NiCr2O7 (P21) by r2SCAN+U -> ρ 3.05 g/cm^3, formation energy ΔE$_{cp}$ relative to the most competing phases 33 meV/atom
K$_{3}$Ag$_{2}$AuBi$_{2}$ (C2/m) by r2SCAN+rVV10 -> ρ 6.42 g/cm^3, formation energy ΔE$_{cp}$ relative to the most competing phases 11 meV/atom, E$_{coh}$ 2.60 eV atom⁻¹